Computed values

We ran DFT-r2SCAN on an In_Sr× center in SrAgIn2 [Cmcm] (32-atom cell) and found that its density of states within about 0.4 eV of the Fermi level is 0.370 states/eV per atom.

When Sb2STe2 [R3m] (under +1.2% of biaxial strain in the (0001) plane) is calculated with rev-vdW-DF2, the lattice constant a is 4.234 Å and the lattice constant c is 28.71 Å.

We ran PBE0 on BaCuCrS3 [P2_1/m] and found that its largest spin moment on one atom is 2.997 μB.

When Ga3Al2As4Sb [Cm] is calculated with DFT-r2SCAN, the computed widest gap near the Fermi level is 1.211 eV and the computed gap between filled and empty levels is 1.211 eV.

When GdAuSn(10-10) [P6_3mc] (12.1 Å film) is calculated with DFT-PBEsol, the work function is 4.62 eV.

When the (100) surface of FrGaS2 [C2/c] (10.3 Å film) is calculated with DFT-r2SCAN, the surface energy is 0.23 J/m².

We ran SG4 on Zr3Si2 [P4/mbm] and found that its density of states within about 0.4 eV of the Fermi level is 0.696 states/eV per atom.

When Cd2HgTe3(010) [Cc] (13.8 Å film) is calculated with optB88-vdW, the electron affinity is 4.41 eV.

We ran DFT-PBEsol on V5Mo7(100) [C2/m] (19.4 Å film) and found that its surface energy is 3.11 J/m².

When Ca6VS7O [I4mm] is calculated with DFT-HSE06 (remark: doubtful), the mean electron mass is 5.33 electron masses.

We ran HISS on WPd5Cu4(110) [P4/mmm] (5.9 Å film) and found that its computed band gap is 0.00 eV.

When Fe substituting for Co (site 4 of 4) in TiTaNb2Co8 [P3m1] (1 in 24) is calculated with DFT-r2SCAN (remark: doubtful), the density of states within about 0.4 eV of the Fermi level is 1.205 states/eV per atom, the spin polarisation near the Fermi level is -19.30 %, the net spin moment of the cell is 36.57 μB and the largest spin moment on one atom is 2.623 μB.